Relaxed structures from a DFT study of these cases:
- a 2-atom Ti cluster on Si(111), with one CH3 on each top Si atom
- a single Ti adatom on Si(111), with one CH3 on each top Si atom
- a 3-atom Ti cluster on Si(111), with one CH3 on each top Si atom
- a 4-atom Ti cluster on Si(111), with one CH3 on each top Si atom
- a 5-atom Ti cluster on Si(111), with one CH3 on each top Si atom
- a 6-atom Ti cluster on Si(111), with one CH3 on each top Si atom

They can include metastable forms and reference structures, such as a clean host or a free molecule. Learned potentials proposed many of the starting structures, and made any amorphous part.

A slab (C9H36Si54Ti2), relaxed in r2SCAN+rVV10 with the first 27 atoms held:
101
Lattice="11.531 0 0 -5.7655 9.9861 0 0 0 29.4" pbc="T T F"
H 1.919 1.111 2
H 5.762 1.111 2
H 9.606 1.111 2
H -0.003 4.44 2
H 3.841 4.44 2
H 7.684 4.44 2
H -1.925 7.769 2
H 1.919 7.769 2
H 5.762 7.769 2
Si 1.919 1.111 3.496
Si 5.762 1.111 3.496
Si 9.606 1.111 3.496
Si -0.003 4.44 3.496
Si 3.841 4.44 3.496
Si 7.684 4.44 3.496
Si -1.925 7.769 3.496
Si 1.919 7.769 3.496
Si 5.762 7.769 3.496
Si 3.841 0.002 4.28
Si 7.684 0.002 4.28
Si 11.528 0.002 4.28
Si 1.919 3.33 4.28
Si 5.762 3.33 4.28
Si 9.606 3.33 4.28
Si -0.003 6.659 4.28
Si 3.841 6.659 4.28
Si 7.684 6.659 4.28
Si 0.006 0 6.628
Si 7.689 0.009 6.613
Si -1.923 3.337 6.626
Si 1.921 3.333 6.634
Si 5.754 3.334 6.636
Si -0.005 6.661 6.624
Si 3.841 6.657 6.635
Si 7.677 6.653 6.637
Si -1.927 9.981 6.625
Si -0.001 2.223 7.407
Si 3.834 2.208 7.419
Si 7.683 2.224 7.392
Si 5.755 5.546 7.441
Si -1.92 5.553 7.409
Si 1.912 5.553 7.42
Si -3.843 8.874 7.416
Si 0.005 8.883 7.375
Si 3.84 8.884 7.391
Si 7.695 2.253 9.732
Si -0.004 8.874 9.694
Si 3.874 8.89 9.731
Si -0.015 2.216 9.761
Si 3.83 2.214 9.777
Si -1.944 5.503 9.752
Si 1.918 5.554 9.779
Si 5.757 5.554 9.799
Si -3.883 8.871 9.762
Si 5.808 1.116 10.463
Si 9.582 1.112 10.538
Si 1.953 7.819 10.467
Si 1.903 1.113 10.582
Si 0.009 4.427 10.579
Si 3.837 4.434 10.579
Si 7.676 4.441 10.59
Si 5.748 7.774 10.589
Si -2.959 7.155 11.077
Ti -0.477 7.074 11.384
Ti -1.781 9.343 11.389
C 5.751 1.182 12.388
C 9.586 1.157 12.444
C 1.951 7.758 12.395
C 1.844 1.062 12.503
C 7.687 4.315 12.496
C 0.017 4.436 12.504
C 3.842 4.392 12.488
C 5.58 7.849 12.491
H 5.576 2.219 12.674
H 2.933 7.397 12.702
H 1.114 0.322 12.835
H 6.703 0.857 12.813
H 10.586 0.981 12.843
H 9.245 2.129 12.802
H 7.316 3.349 12.842
H 1.792 8.743 12.832
H 4.929 8.668 12.802
H 8.925 0.397 12.862
H 4.986 0.609 12.936
H 1.552 2.036 12.902
H 3.267 3.543 12.862
H -0.559 3.59 12.884
H 4.861 4.301 12.869
H 1.037 4.361 12.885
H 8.705 4.444 12.873
H 7.083 5.111 12.935
H 3.411 5.301 12.911
H 5.154 6.915 12.864
H 1.242 7.075 12.895
H 2.796 0.825 13.002
H -0.446 5.317 12.981
H 6.559 7.965 12.961
C -1.138 8.206 13.326
H -1.282 7.186 13.715
H -2.071 8.682 13.679
H -0.312 8.655 13.888

A slab (C9H36Si54Ti3, net moment 0.5 μB), relaxed in r2SCAN+rVV10 with the first 27 atoms held:
102
Lattice="11.531 0 0 -5.7655 9.9861 0 0 0 29.4" pbc="T T F"
H 1.919 1.111 2
H 5.762 1.111 2
H 9.606 1.111 2
H -0.003 4.44 2
H 3.841 4.44 2
H 7.684 4.44 2
H -1.925 7.769 2
H 1.919 7.769 2
H 5.762 7.769 2
Si 1.919 1.111 3.496
Si 5.762 1.111 3.496
Si 9.606 1.111 3.496
Si -0.003 4.44 3.496
Si 3.841 4.44 3.496
Si 7.684 4.44 3.496
Si -1.925 7.769 3.496
Si 1.919 7.769 3.496
Si 5.762 7.769 3.496
Si 3.841 0.002 4.28
Si 7.684 0.002 4.28
Si 11.528 0.002 4.28
Si 1.919 3.33 4.28
Si 5.762 3.33 4.28
Si 9.606 3.33 4.28
Si -0.003 6.659 4.28
Si 3.841 6.659 4.28
Si 7.684 6.659 4.28
Si 3.837 0.005 6.588
Si 11.491 0.002 6.623
Si 5.789 3.322 6.631
Si 9.593 3.337 6.647
Si 1.898 3.362 6.624
Si -3.822 6.638 6.631
Si 3.873 6.64 6.642
Si 0.02 6.655 6.638
Si 1.932 9.972 6.638
Si 3.824 2.23 7.295
Si -3.861 8.886 7.289
Si -0.011 2.223 7.397
Si 5.796 5.533 7.443
Si -0.009 8.881 7.361
Si 7.694 2.191 7.453
Si -1.89 5.553 7.454
Si 1.953 5.575 7.474
Si 3.834 8.836 7.471
Si 3.782 2.215 9.595
Si -3.871 8.927 9.585
Si -0.032 2.234 9.746
Si 0.091 8.82 9.657
Si 7.616 2.165 9.817
Si 5.829 5.516 9.806
Si -1.903 5.631 9.818
Si 3.937 8.806 9.848
Si 2.032 5.499 9.854
Si 1.912 1.11 10.476
Si 5.567 1.092 10.462
Si -2.009 7.938 10.465
Si 9.606 1.081 10.554
Si 3.946 4.313 10.574
Si 0.034 4.444 10.567
Si 7.758 4.401 10.601
Si 5.924 7.751 10.574
Si 2.556 7.404 11.137
Ti 0.055 7.005 11.448
Ti 1.643 9.765 11.45
Ti -0.694 9.276 12.224
C 2.107 0.977 12.371
C 4.092 3.92 12.439
C 6.34 7.858 12.437
C 9.733 1.021 12.471
H 4.469 2.898 12.537
C 0.162 4.308 12.48
C 7.778 4.409 12.5
H -4.133 8.115 12.533
H 2.808 0.153 12.588
H 10.773 0.793 12.709
H 0.844 3.481 12.692
H 2.502 1.889 12.813
H 4.309 6.439 12.79
C 3.354 6.945 12.816
H 1.18 0.713 12.881
H 9.471 1.965 12.949
H 6.89 3.925 12.91
H 8.649 3.869 12.872
H 7.834 5.43 12.883
H 9.154 0.235 12.977
H 3.134 3.993 12.955
H -0.795 4.093 12.957
H 4.791 4.579 12.95
H 0.592 5.178 12.997
H 6.186 6.912 12.953
H 5.749 8.616 12.952
H 2.651 6.316 13.367
H 3.474 7.865 13.395
C 6.745 0.182 13.564
H -1.25 6.492 13.649
C -0.596 7.37 13.559
H 7.159 1.194 13.653
H 5.749 0.296 14.046
H -1.203 8.161 14.051
H 0.264 7.219 14.225
H 1.543 9.513 14.242

A slab (C9H36Si54Ti5, net moment 2 μB), relaxed in r2SCAN+rVV10 with the first 27 atoms held:
104
Lattice="11.531 0 0 -5.7655 9.9861 0 0 0 29.4" pbc="T T F"
H 1.919 1.111 2
H 5.762 1.111 2
H 9.606 1.111 2
H -0.003 4.44 2
H 3.841 4.44 2
H 7.684 4.44 2
H -1.925 7.769 2
H 1.919 7.769 2
H 5.762 7.769 2
Si 1.919 1.111 3.496
Si 5.762 1.111 3.496
Si 9.606 1.111 3.496
Si -0.003 4.44 3.496
Si 3.841 4.44 3.496
Si 7.684 4.44 3.496
Si -1.925 7.769 3.496
Si 1.919 7.769 3.496
Si 5.762 7.769 3.496
Si 3.841 0.002 4.28
Si 7.684 0.002 4.28
Si 11.528 0.002 4.28
Si 1.919 3.33 4.28
Si 5.762 3.33 4.28
Si 9.606 3.33 4.28
Si -0.003 6.659 4.28
Si 3.841 6.659 4.28
Si 7.684 6.659 4.28
Si 7.683 0.007 6.629
Si 1.916 3.315 6.614
Si 5.777 3.345 6.633
Si 9.595 3.344 6.632
Si 7.685 6.636 6.643
Si 0 6.662 6.627
Si 3.843 6.658 6.63
Si -1.911 9.973 6.627
Si 5.747 9.972 6.627
Si -0.018 2.218 7.379
Si 3.853 2.223 7.371
Si 7.686 2.225 7.434
Si 1.92 5.525 7.357
Si -1.905 5.553 7.448
Si -3.848 8.867 7.372
Si 0.009 8.876 7.429
Si 3.826 8.875 7.424
Si 5.75 5.552 7.461
Si -0.036 2.223 9.725
Si 3.874 2.224 9.711
Si 1.921 5.585 9.68
Si -3.851 8.911 9.708
Si 7.694 2.281 9.795
Si -1.86 5.577 9.812
Si 5.716 5.566 9.833
Si 0.102 8.896 9.763
Si 3.73 8.891 9.756
Si 1.922 1.124 10.511
Si 5.778 1.114 10.531
Si 9.598 1.103 10.546
Si 5.757 7.849 10.483
Si -1.929 7.851 10.487
Si 7.702 4.508 10.614
Si 0.103 4.402 10.656
Si 3.745 4.407 10.652
Ti 0.483 6.921 11.286
Ti 3.345 6.925 11.287
C 5.713 1.09 12.442
Ti 0.702 2.426 12.444
Ti 3.152 2.443 12.397
C -1.873 7.761 12.402
C 5.668 7.847 12.397
C 9.609 1.083 12.462
C 7.756 4.436 12.516
Ti 1.926 4.643 12.62
H 8.871 0.346 12.799
H 4.891 0.463 12.806
H 6.626 0.631 12.834
H -2.557 6.99 12.762
H 6.46 7.227 12.818
H -2.175 8.717 12.835
H 5.798 8.864 12.768
H 10.557 0.731 12.897
H 9.346 2.049 12.902
H 5.644 2.088 12.893
H 7.191 3.585 12.899
H 8.791 4.337 12.855
H -0.884 7.544 12.887
H 4.719 7.502 12.888
H 7.342 5.337 12.969
Si 1.91 7.303 13.206
H 1.41 0.153 13.735
C 1.904 1.119 13.888
H 2.974 0.838 13.966
H -0.788 3.839 14.084
C 3.512 3.802 14.146
C 0.309 3.858 14.131
H 4.6 3.946 14.114
H 0.516 4.942 14.281
H 3.151 4.824 14.408
H 1.652 1.485 14.887
H 1.633 9.119 14.922
H 3.266 3.186 15.017
C 1.9 8.059 14.959
H 0.622 3.366 15.056
H 2.878 7.976 15.438
H 1.168 7.559 15.598

A slab (C9H36Si54Ti6, net moment 3 μB), relaxed in r2SCAN+rVV10 with the first 27 atoms held:
105
Lattice="11.531 0 0 -5.7655 9.9861 0 0 0 29.4" pbc="T T F"
H 1.919 1.111 2
H 5.762 1.111 2
H 9.606 1.111 2
H -0.003 4.44 2
H 3.841 4.44 2
H 7.684 4.44 2
H -1.925 7.769 2
H 1.919 7.769 2
H 5.762 7.769 2
Si 1.919 1.111 3.496
Si 5.762 1.111 3.496
Si 9.606 1.111 3.496
Si -0.003 4.44 3.496
Si 3.841 4.44 3.496
Si 7.684 4.44 3.496
Si -1.925 7.769 3.496
Si 1.919 7.769 3.496
Si 5.762 7.769 3.496
Si 3.841 0.002 4.28
Si 7.684 0.002 4.28
Si 11.528 0.002 4.28
Si 1.919 3.33 4.28
Si 5.762 3.33 4.28
Si 9.606 3.33 4.28
Si -0.003 6.659 4.28
Si 3.841 6.659 4.28
Si 7.684 6.659 4.28
Si 5.756 3.31 6.65
Si 9.596 3.314 6.62
Si 1.959 3.353 6.643
Si -0.01 6.651 6.605
Si 3.827 6.66 6.623
Si 7.661 6.677 6.61
Si 1.9 9.936 6.649
Si 5.752 9.971 6.612
Si 3.86 0.025 6.652
Si 0.021 2.214 7.318
Si -1.956 5.549 7.341
Si 7.688 2.18 7.396
Si 5.755 5.547 7.386
Si -3.839 8.903 7.383
Si 3.847 8.868 7.438
Si 3.844 2.23 7.524
Si 1.901 5.575 7.462
Si -0.036 8.826 7.46
Si 0.082 4.585 9.292
Si 0.056 2.244 9.633
Si 7.755 2.127 9.748
Si -2.069 5.587 9.662
Si 5.784 5.603 9.74
Si -3.895 8.966 9.735
Si 2.042 5.968 9.813
Si 0.005 8.528 9.808
Si 3.751 8.809 9.797
Si 4 2.27 9.927
Si 9.728 1.085 10.483
Si 1.968 1.228 10.48
Si 7.601 4.324 10.537
Si 3.84 4.542 10.549
Si 5.755 7.826 10.548
Si -2.103 7.769 10.638
Si 6.659 0.361 10.894
Ti -1.403 3.62 11.241
Ti 1.439 3.743 11.259
Ti -0.14 6.201 11.307
Ti 1.961 7.966 11.383
Ti 4.213 0.176 11.58
C 1.767 1.183 12.413
C 9.753 1.316 12.411
C 5.931 7.741 12.442
C 7.713 4.291 12.451
C 3.785 4.576 12.477
H 0.879 0.585 12.619
H 6.985 7.595 12.684
H 8.74 1.391 12.812
H -1.172 2.146 12.827
H 7.141 3.443 12.836
H 10.215 0.432 12.855
H 1.601 2.16 12.911
H 4.676 4.078 12.868
H 8.722 4.234 12.906
C -0.097 4.476 12.925
H 7.294 5.216 12.851
H 3.744 5.593 12.868
H 5.371 6.91 12.875
Si -1.519 7.801 12.892
H 5.606 8.657 12.939
H 2.567 0.725 13.022
H 2.946 4.038 12.964
Ti 0.431 9.357 13.094
H 0.932 4.14 13.233
H -0.131 5.571 13.221
H 3.359 7.978 13.246
H 4.439 1.935 13.324
C 2.373 8.291 13.634
C 5.046 1.121 13.741
H -0.688 4.056 13.752
H 6.007 1.627 13.963
H 2.636 9.187 14.226
H -3.183 6.404 14.253
C -2.647 7.346 14.374
H 2.088 7.511 14.352
H -3.376 8.128 14.6
H 4.589 0.846 14.704
H -2 7.238 15.249
